First-principles data

At the HSE06 level, a Pd-on-Si substitution in alpha-silicon nitride in P31c (6c site, 4-fold coordinated by nitrogen, average site–N distance 1.74 Å) (remark: less sure for a partly filled d or f shell; the host's gap may be too narrow) shows a (0/+1) donor level above the valence band of 0.80 eV, a donor ionization energy (0/+1) of 5.33 eV, an acceptor ionization energy (-1/0) of 1.88 eV, a (-1/0) acceptor level below the conduction band of 4.25 eV, a (-2/-1) double acceptor level above the valence band of 3.24 eV and a (-2/-1) double acceptor level below the conduction band of 2.89 eV.

At the LAK on r²SCAN geometries level, an O atom (bonded to 2 In and 1 Ga; 3.27 Å from the defect) at interstitial H (charge +1; as a hydroxyl; nearest metals Ga at 2.4 Å, Ga at 2.6 Å, In at 2.7 Å, In at 2.8 Å and Ga at 2.9 Å) in amorphous InGaZnO4 (cooled at 270 K/ps) (remark: such values missed their lab check; a learned potential made the glass) shows a C_Q(¹⁷O) of 5.29 MHz.

According to PBEsol, the Σ43 (761)[-111] symmetric tilt grain boundary in bcc Mo (remark: not checked against measurements) has a separation energy of 4.90 J/m².

According to transition-state theory on rev-vdW-DF2//r²SCAN+rVV10, the reaction SiH3(nBu) → SiH2(nBu)* + H* (SiH3(nBu) = butylsilane) on pristine (100) surface of TiN (10 Pa gas pressure, 1.16 nm² cell) (remark: this method missed its lab check on sticking probabilities; assumes that the H is carried off) has a log10 of net reaction events per site per second at 150 °C, disregarding competing reactions of -1.6, a log10 of net reaction events per site per second at 250 °C, disregarding competing reactions of -1.5, a log10 of net reaction events per site per second at 350 °C, disregarding competing reactions of -1.4 and a log10 of net reaction events per site per second at 450 °C, disregarding competing reactions of -1.3.

At the RPBE//rev-vdW-DF2 level, HMe-amd adsorbed on Co(0001) (HMe-amd: N,N'-dimethylacetamidine) (remark: the same calculation in rev-vdW-DF2 missed its lab check) shows an adsorption energy E_ads (negative = bound) of 0.25 eV and a formation energy referenced to gas-phase CH4, NH3 and H2 of 5.57 eV.

According to r²SCAN+rVV10, polar orthorhombic (Pca21) ZrO2 with Ge on 12.5% of the cation sites, with the dopants filling adjacent cation planes in turn, normal to the polar phase's a axis (stress-free, Zr28Ge4O64 cell, single domain, axis 1 the long one and 3 along the polarization as counted from fluorite) (remark: not checked against measurements) has a piezoelectric coefficient d33 of -2.4 pm/V, a piezoelectric coefficient d31 of -2.5 pm/V, a piezoelectric coefficient d32 of -3.1 pm/V, a piezoelectric coefficient d15 of -2.6 pm/V, a piezoelectric coefficient d24 of 9.4 pm/V and a substrate-clamped piezoelectric response d33,f along c of -4.17 pm/V.

At the PBEsol ΔSCF on r²SCAN+rVV10 geometries level, a surface O atom (bonded to H and Al, and to Al of the adsorbate; 0.5 Å below the adsorbate-free surface's top heavy atom) beside intact adsorbed AlEt3 on Al2O3 (amorphous, 7.2 surface OH per nm²) (0.90 nm⁻² coverage) (remark: its lab check passed, but had no case like this; one small patch, and a learned potential made the glass; the surface is metastable, as it has a lower form) shows an E_B(O 1s) (adsorbate-free surface E_vac = 0, calibrated to one experimental line) of 537.31 eV and a XPS chemical shift of O 1s from the substrate component of 1.26 eV.

At the PBEsol ΔSCF on r²SCAN+rVV10 geometries level, a Cl atom (in Cl4Mo; bonded to Mo, and to Hf of the surface; Cl-Mo 2.61 Å, Cl-surface Hf 2.57 Å) of the adsorbed product of the step O-H* + MoCl5 → O-MoCl4* + HCl on hydroxylated (-111) face of monoclinic-phase HfO2 bearing 2.3 terminal and 2.3 bridging OH groups per square nanometer (0.76 nm⁻² coverage) (remark: not checked against measurements; the product may have lower forms) shows a Cl 2p3/2 BE shift (reference: Cl attached to H in HCl vapor) of -3.97 eV.

At the r2SCAN level, an O atom (bonded to 2 Ga and 1 Zn; 3.71 Å from the defect) at interstitial H (charge -1; as H on metal; nearest metals Zn at 1.8 Å, In at 1.8 Å, Ga at 2.6 Å, Zn at 2.9 Å and Zn at 3.0 Å) in amorphous 1:3:2 indium-gallium-zinc oxide (remark: not checked against measurements; a learned potential made the glass; usually not the lowest form at this charge; without the cell's charged background, about 0.2 eV higher per unit of positive charge; with the core hole its sign may differ) shows an initial-state ΔBE(O 1s) vs. the O mean in the defect-free film of 0.35 eV and a ΔE_B(O 1s, initial state) with respect to the same site in the defect-free cell of 0.01 eV.

At the HSE06 ΔSCF on r²SCAN+rVV10 geometries level, an O atom (in C3H5O2; bonded to C) of reacted EtCOOH (split into C3H5O2 (on Si) and H (on O)) on dried amorphous SiO2, with strained, exposed Si and 1.4 free OH per nm² (coverage 0.69 per nm²) (remark: not checked against measurements; one small patch, and a learned potential made the glass; the surface is metastable, as it has a lower form; other products may be lower) shows a core-level O 1s binding-energy shift (relative to O bonded to C in gaseous EtCOOH) of -0.03 eV.

According to r2SCAN, N on O's site next to a vacancy of O in bixbyite In2O3 in Ia-3 (charge +1, atom: O with 4 In at 2.14 to 2.28 Å, 2.7 Å from the defect) has a ground-state q_Bader(O) of -1.27 e and an O Bader charge variation ΔQ with respect to the perfect lattice of 0.02 e.

At the r²SCAN+rVV10 level, a lone Ru atom on free-standing graphene with a six-atom hole made by deleting a single ring (adsorbed state, relaxed) (remark: the spin state depends on the k-mesh) shows a Hirshfeld magnetic moment of Ru of 2.15 μ_B and a total magnetization of 1.86 μ_B.

According to r²SCAN+rVV10, the reaction Ba(CH3)* + F* → Ba vacancy + BaF(CH3)(g) at a top Ba atom (originally bonded to 7 F) on BaF2(111) (1.48 nm² cell) (remark: not checked against measurements) has an energy to desorb the etch product of 5.72 eV.

At the ωB97X-D3(BJ) level, gaseous Ir(allyl)2⁺ (singlet, cation of: bis(allyl)iridium) shows a min. Ir-C distance (centre to ligand) of 2.053 Å, a maximum Ir–C distance (central atom to ligand) of 2.176 Å and an allyl-Ir-allyl angle of 139 degrees.

According to PBE0-D3(BJ)//ωB97X-D3(BJ), the gas-phase ion-pair formation e⁻ + NEtMe2 → (CH3)2NCHCH3⁺ + H⁻ + e⁻ (parent molecule: ethyldimethylamine) (remark: not checked against measurements) has a thermochemical threshold E_th(0 K) of 8.27 eV.

According to PBEsol, the band of the antisymmetric Si-H stretch of SiH2 bonded to C and Si (one mode per cell) at the reacting site before the step SiH2CH3* → SiH* + CH4(g) (at two bonded surface atoms (Si-SiH2CH3 and Si-H)) on H/Si(110) (H-capped everywhere but the reacting site) (cell area 1.3 nm²) (remark: not checked against measurements) has an integrated IR absorption intensity per cell, polarised along the surface normal of 0.0 km/mol.

According to LDA, perovskite SrTiO3 with 1 Ba for Sr in 4 formula units ((110) film at -2% biaxial strain, space group Pmm2) (remark: not checked against measurements; for one orientation of the dopants) has an E(strained) − E(stress-free) of 54.9 meV per formula unit and an avg. in-plane stress (tensile +, compressive −) of -7.9 GPa.

At the LAK on r²SCAN geometries level, a Ga atom (bonded to 4 O; 2.92 Å from the defect) at an O vacancy holding two H (charge +2; as one H on metal and a hydroxyl; the missing O was bonded to 3 In and 1 Ga; nearest metals Ga at 1.8 Å, In at 2.3 Å, In at 2.3 Å, In at 2.3 Å and In at 3.5 Å) in amorphous 5:1:3 indium-gallium-zinc oxide (remark: such values missed their lab check; a learned potential made the glass) shows a C_Q (e²qQ/h) of ⁷¹Ga of 7.7 MHz.

At the LAK + Landauer transport level, the Ru/Mo interface with (0001)_hcp ∥ (110)_bcc (stack order bottom → top, 12:11 coincidence-lattice match, strained by at most 2%, twist angle 14° between consecutive crystals' close-packed rows) (remark: the same calculation in r2SCAN missed its lab check; an idealized interface) shows a resistance-area product of 0.923 fΩ m², an average electron reflection coefficient, incident from the bottom Ru of 64.3 %, a mean reflection coefficient for electrons arriving from the top Mo layer of 46.8 % and a Landauer conductance divided by cross-sectional area of 0.6014 ×10¹⁵ S/m².

At the rev-vdW-DF2 level, the surface dissociation step CH2C(N)N* + * → CH2CN* + N* on Ni/Si-terminated NiSi(111) shows a stretched C-N bond length in the TS geometry (bond breaking) of 2.33 Å, a magnitude of the imaginary frequency at the transition state in the rigid-slab approximation of 150 cm^-1, a Q_ads^TS (Bader, net) of -2.79 e and a zero-point energy correction to the forward activation energy of -0.09 eV.

At the ωB97X-V level, the TS of the ligand exchange MoF6(g) + AlI3(g) → MoF5I(g) + AlFI2(g) (step 1 of the 2-step singlet mechanism) shows a modulus of the imaginary frequency ω‡ of 61 cm^-1 and a Hirshfeld group charge Q of the atoms originating from the first reactant of 0.22 e.

At the transition-state theory on ωB97M-V//PBE0-D3(BJ) level, the gas-phase reaction TiCp(OMe)3 → TiCpH(OMe)2 + HCHO (remark: not checked against measurements) shows a common logarithm of the unimolecular rate coefficient in the high-pressure limit (s⁻¹), 200 °C of -12.8, a common logarithm of the unimolecular rate coefficient in the high-pressure limit (s⁻¹), 300 °C of -8.3 and a common logarithm of the unimolecular rate coefficient in the high-pressure limit (s⁻¹), 400 °C of -5.2.

According to PBEsol on r²SCAN+rVV10 geometries, an MFM capacitor of tetragonal (P4mm) KNbO3 (001) with its Rh-terminated RhAl(001) top and bottom electrodes shorted (t_FE = 17 cation layers, KO-terminated, RhAl (CsCl type) strained to the FE lattice, sharp interfaces, single domain) (remark: the same calculation in r2SCAN+rVV10 missed its lab check; the electrode is strained by up to 5.6%; carriers spilled into the film in r2SCAN+rVV10, so barriers and fields reflect a pinned band edge, not the interface; includes any change in the interface's bonding) has a change in the interfacial barrier E_C − E_F on ferroelectric switching (P away from minus toward the electrode) of 0.78 eV.

According to RPBE on rescaled rev-vdW-DF2 geometries, a substitutional Al atom in the topmost atomic layer of the stepped Ru(10-15) surface (remark: the same calculation in rev-vdW-DF2 missed its lab check on pure metals) has an energy to replace one ruthenium atom with aluminum using the elemental solids as reservoirs of -1.79 eV and an energy of segregation from the corresponding site 3.9 Å deep to this site (negative if favorable) of -1.01 eV.

At the r²SCAN+rVV10 level, the reaction Ga(CH3)3(g) → Ga(CH3)2* + CH3* (dissociative adsorption) at the two atoms of one dimer (bare As and bare As) on clean GaAs(001)-c(4×4)β (the dimer is the middle one of its block, 1.28 nm² cell) shows a bond distance of the new Ga-As bond in the product state of 2.49 Å and a bond distance of the new C-As bond in the product state of 1.96 Å.

At the rev-vdW-DF2//r²SCAN+rVV10 level, H2S on wurtzite ZnO(0001) hydroxylated with 5.6 bridging OH per square nanometre (coverage 0.92 per nm², reacted: split into SH (on Zn) and H (on O), 1 S-H bond opened) (remark: not checked against measurements; the slab has an unscreened polarization field; other products may be lower) shows a reactive adsorption energy E_ads vs. gas-phase adsorbate (more negative = stronger binding) of -1.79 eV.

According to CCSD(T)//ωB97X-D3(BJ), the electron-induced heterolytic cleavage VOBr → VO⁺ + Br⁻ in the gas phase (remark: not checked against measurements; some of this molecule's thresholds have a large triples correction) has a thermochemical threshold E_th(0 K) of 7.85 eV.

At the optB88-vdW//rev-vdW-DF2 level, SiCl* on Si-precovered Rh(211), 23.4 Si nm⁻² (surface cell area 1.07 nm²) (remark: the same calculation in rev-vdW-DF2 missed its lab check on clean surfaces; the surface itself rearranges; the layer rearranges into a lower form than its reference; an adsorbed state may be short-lived) shows a formation energy referenced to gas-phase SiH4, HCl and H2 of 2.02 eV and an adsorption energy difference from the bare surface (positive if weaker) of 5.54 eV.

At the transition-state theory on rev-vdW-DF2//r²SCAN+rVV10 level, the reaction Ru(cymene)(chd) → Ru(cymene)* + chd (Ru(cymene)(chd) = (1,3-cyclohexadiene)(p-cymene)ruthenium) on a-TiO2 with an OH site density of 4.1 sites/nm² (10 Pa gas pressure, 1.46 nm² cell) (remark: this method missed its lab check on sticking probabilities; a higher saddle may lie on the way; a lower path may exist; a spin crossing wasn't calculated; one patch of a glass that a learned potential made; the saddle covers only part of the step; with estimated vibrations) shows a decadic logarithm of the rate coefficient in s⁻¹ for reaction out of the adsorbed state at 250 °C of -5.8.

According to ωB97M-V/SMD//B3LYP-D4, the second transition state in the aqueous cleavage of the Ge-H bond of Ge(GeH3)2(OH)-H (a cluster model of germanium) by F⁻ (3 further explicit waters, etchant at 1 mol/L, direct path with no adduct; at this point: H transfer) has a q_IAO(central Ge) of 0.94 e and a charge of the departing H atom in the intrinsic atomic orbital basis of -0.43 e.

At the r2SCAN level, interstitial H (charge 0; as H on metal; nearest metals Zn at 1.9 Å, In at 2.1 Å, In at 2.4 Å, Zn at 2.8 Å and In at 3.3 Å) in amorphous In-Ga-Zn oxide (In:Ga:Zn = 3:1:2) (remark: not checked against measurements; a learned potential made the glass; the structure isn't a minimum in HSE06; this form is never the stable one in HSE06) shows a standard deviation of the full EPR spectrum due to In, Ga and H hyperfine splittings of 30.3 mT, a square root of the second central moment of the full EPR spectrum due to In, Ga and H hyperfine interactions without the nucleus contributing most of 17.6 mT and a spin-density participation ratio normalised to a cell of about 170 atoms of 0.047.

At the PBE0-D3(BJ)//ωB97X-D3(BJ) level, the gas-phase dissociative electron attachment e⁻ + GeF4(OMe2) → GeF3(OMe2) + F⁻ (remark: not checked against measurements) shows a thermochemical threshold E_th(0 K) of 1.81 eV.